First-principles data

DFT-r2SCAN run on TaVS5 (I4mm, no. 107), at the lattice parameters of TaNbS5 finished: mean distance to the closest neighbouring atom = 2.293 Å, mean bond length between the V site and its 5 nearest neighbours = 2.304 Å
DFT-PBEsol run on InBiPF, 2D form finished: mean distance to the closest neighbouring atom = 2.526 Å, thickness d from the bottommost to the topmost atom = 4.434 Å, lattice constant a = 3.808 Å, mean bond length between the F site and its 3 nearest neighbours = 2.366 Å
DFT-PBE run on CaZrGa2Si2 (Imm2, no. 44), at the lattice parameters of CaZrSn2Si2 finished: mean distance to the closest neighbouring atom = 2.608 Å, mean radius of the first coordination shell around the gallium site = 2.447 Å
PBE+D3(BJ) run on MoSSe (P-6m2, no. 187), under biaxial strain of -2.25% in the (0001) plane, other dimensions fixed finished: mean distance to the closest neighbouring atom = 2.449 Å, min. S–1NN distance = 2.396 Å, longest S–neighbour distance in the first coordination sphere = 2.396 Å